| crystal | case | method | remark | result |
|---|---|---|---|---|
| gas-phase reaction Hf(OiPr)4 → Hf(OH)(OiPr)3 + propene | - | transition-state theory on ωB97M(2)//PBE0-D3(BJ) | not checked against measurements | log10 k∞ (s⁻¹) at 200 °C -16.0; log10 k∞ (s⁻¹) at 300 °C -10.8; log10 k∞ (s⁻¹) at 400 °C -7.0 |
| α-cristobalite SiO2(101) with 4.9 single silanols per nm² | gain peak (mostly the rock of CH3 bonded to N; the higher in wavenumber of 2 such) in the infrared difference spectrum (after less before, reacting groups only, field normal to the surface, 20 cm-1 line width) of the step O-H* + SiMe2(NMe2)2 → O-SiMe(NMe2)2* + CH4, 1.6 nm² cell | r2SCAN+rVV10 | such values missed their lab check in r2SCAN+rVV10; the product may have lower forms | harmonic frequency ω 1326 cm^-1 |
| wurtzite GaN co-doped with Zn (8.33% of cation sites) and Ta (4.17% of cation sites) | zero external stress, random alloy modelled by one Ga$_{42}$Zn$_{4}$Ta$_{2}$N$_{48}$ SQS, no domain walls | DFT-PBEsol | not checked against measurements | elastic tensor component C$_{11}$ 322 GPa; elastic tensor component C$_{12}$ 127 GPa; elastic tensor component C$_{13}$ 98 GPa; elastic tensor component C$_{33}$ 350 GPa; elastic tensor component C$_{44}$ 84 GPa |
| unmodified copper (111) | ordered monolayer of the carboxylic acid C7H5F9O2 (R-COOH → RCOO* + ½ H2, R = 1H,1H,2H,2H-perfluorohexyl), coverage 3.04 molecules nm⁻², 1 per surface cell | optB88-vdW on rev-vdW-DF2 geometries | this kind of calculation missed its lab check; such changes were mostly too negative; noisy by about 0.05 eV | work function difference (coated minus uncoated) 0.09 eV |
| the reaction Ru(C6H6)(chd)(g) + 31/2 O2(g) → Ru(s) + 12 CO2(g) + 7 H2O(g) | chd: 1,3-cyclohexadiene | optB88-vdW//rev-vdW-DF2 | this method missed its lab check, putting depositions too far uphill | E$_{elec}$(products) − E$_{elec}$(reactants) -65.20 eV; ΔG$_{rxn}$ (200 °C, each gas at 1 bar) -66.28 eV; ΔG$_{rxn}$ (300 °C, each gas at 1 bar) -66.60 eV; ΔG$_{rxn}$ (400 °C, each gas at 1 bar) -66.92 eV |
| 1,2,4-triazole adsorbed on amorphous Si2N2O with 1.7 NH2, 3.4 OH and 3.4 NH per nm² | molecular adsorption, coverage 0.85 nm⁻² | rev-vdW-DF2//r2SCAN+rVV10 | not checked against measurements; one small patch, and a learned potential made the glass; the surface is metastable, as it has a lower form | adsorption energy E$_{ads}$ (negative = exothermic) -0.83 eV |
| amorphous InGaZnO$_{4}$ generated with a cooling rate of 3 K/ps | O atom (bonded to 1 In and 2 Ga at 1.86 to 2.12 Å), defect-free, melt-quenched sample 3 | LAK on r2SCAN geometries | such values missed their lab check; a learned potential made the glass | ¹⁷O QCC (C_Q) 4.56 MHz |
| monoclinic Ga$_{2}$O$_{3}$ | Ti–N defect pair ($\mathrm{Ti_{Ga}}$–$\mathrm{N_{O}}$), charge-state-specific ground-state geometry | hybrid DFT (HSE06) | the pair may not be bound; the supercell may bias an open shell's anisotropy; not checked against measurements | (+2/+1) charge transition level above the VBM at -1.5% hydrostatic volume change 1.376 eV; (+2/+1) charge transition level above the VBM at +1.5% hydrostatic volume change 1.429 eV; Fermi level above E$_{V}$ at which the stable charge state changes between +2 and +1, with -2% biaxial strain in the (001) plane 1.131 eV; Fermi level above E$_{V}$ at which the stable charge state changes between +2 and +1, with +2% biaxial strain in the (001) plane 1.551 eV; CTL (+2/+1) referenced to the valence band edge at -1% strain, uniaxial loading along [100] 1.329 eV; CTL (+2/+1) referenced to the valence band edge at +1% strain, uniaxial loading along [100] 1.474 eV |